Calculated properties

DFT-r2SCAN predicts that CuV2S4 (F-43m) has a nearest neighbours (Cu–S) of 2.19 Å and a nearest neighbours (V–S) of 2.36 Å.
DFT-r2SCAN predicts that ScHfNi2Sn2 (P3m1) has a quadrupole coupling size (Hf) of 18.5 MHz and a highest NQR line (Hf) of 3.97 MHz.
r²SCAN+U predicts that TlNpWO6 (Cm) has a mean Bader basin volume (Tl) of 36.4 Å³, a mean Bader basin volume (Np) of 15.5 Å³, a mean Bader basin volume (W) of 8.6 Å³ and a mean Bader basin volume (O) of 15.8 Å³.
DFT-r2SCAN gives Ta4InC2S (P-6m2) a states at the Fermi level of 0.32 per eV per atom.
DFT-r2SCAN gives Th6Mn23-type Lu6Fe23 (Fm-3m) a nearest neighbours (Fe–Fe) of 2.44 Å and a nearest neighbours (Lu–Fe) of 2.88 Å.
DFT-r2SCAN predicts that Ca2AcCuS4 (Cmcm) has an electron mass (along a) of 0.38 m_e, an electron mass (along b) of 0.57 m_e and an electron mass (along c) of 0.73 m_e.
DFT-r2SCAN gives Pd2Pt9Cu (P4/mmm) a site moments (Pd) of 0.10 μB.
DFT-r2SCAN gives Sc4Ni2PdIn (R-3m) a resistivity times mean free path along worst axis of 16.9 ×10⁻¹⁶ Ω m².
DFT-r2SCAN predicts that PbZrGeO5 (C2/c) has an energy of formation of -2.41 eV per atom.
DFT-r2SCAN predicts that α-Na3SbS4 has a bulk over shear modulus of 2.50, a longitudinal sound speed of 3.55 km/s, a transverse sound speed of 1.81 km/s, a mean sound speed of 2.03 km/s, a Debye temperature of 212 K and a minimum lattice thermal conductivity of 0.49 W/(m K).
r²SCAN+rVV10 predicts that UBr2Cl (Cmcm) has an energy of formation of -1.96 eV per atom. Measurements on UBr2Cl (phase not stated) find a formation enthalpy of -750.6 kJ/mol (single crystal, 298.15 K, solution calorimetry).
r²SCAN+rVV10 shifted to the HSE06 gap gives C16H13N3O5 (P21) a refractive index at long wavelengths of 1.83, an electronic permittivity of 3.35, a refractive index at 589 nm of 1.91, a birefringence at long wavelengths of 0.304, a birefringence at 589 nm of 0.355 and a Abbe number of 12.